Simulation summary

compound, case, functional, remark, result
tetragonal (P42/nmc) ZrO2 with Si on 6.25% of the cation sites, "clamped to the polar phase's (111) plane at +3% biaxial strain, in its own lowest orientation, one quasi-random Zr30Si2O64 cell", r2SCAN+rVV10, "the tetragonal cell is distorted, and is tetragonal only on average", "Z*(Si), mean 3.80 e; Z*(Zr), mean 5.34 e; Z*(O), mean -2.62 e"
Si-substituted Hf0.5Zr0.5O2 with the tetragonal P42/nmc structure and an Si cation fraction of 6.25%, "epitaxially strained to the (001) plane of the polar phase at -3% biaxial strain, in its own lowest-energy orientation, single Hf15Zr15Si2O64 SQS", r2SCAN+rVV10, "the tetragonal cell is distorted, and is tetragonal only on average", "Z*(Si), mean 3.93 e; Z*(Hf), mean 5.21 e; Z*(Zr), mean 5.29 e; Z*(O), mean -2.58 e"
HfO2 with the monoclinic P21/c structure and 6.25% cationic substitution by Si, "epitaxially strained to the (001) plane of the polar phase at -1% biaxial strain, in its own lowest-energy orientation, single Hf30Si2O64 SQS", r2SCAN+rVV10, the monoclinic phase is strongly distorted, "Z*(Si), mean 4.09 e; Z*(Hf), mean 5.13 e; Z*(O), mean -2.53 e"